| Compound | Symmetry | Case | Theory | Remark | Net spin moment of the cell [μB] | Largest spin moment on one atom [μB] |
|---|---|---|---|---|---|---|
| orthorhombic Y2CN3Br | Cmmm, No. 65 | O on the N site (next to 4 Y), 1/12 substitution | GGA-PBE | doubtful: the moment doesn't fit the electron count, so bands are partly filled on this k-mesh | 0.543 | 0.042 |
| Hf2TiVO8 | Pm | neutral O vacancy (site 6 of 8), 24-atom cell | GGA-PBE | - | 1.999 | 1.169 |
| Be4TeO7 | F-43m | neutral Be vacancy, 48-atom cell | r²SCAN | - | 2 | 0.278 |
| Bi2Te3 | - | Br substituting for Te (3-fold site) in a sheet, 8.33% Br | GGA-PBEsol | doubtful: the moment doesn't fit the electron count, so bands are partly filled on this k-mesh | 0.540 | 0.028 |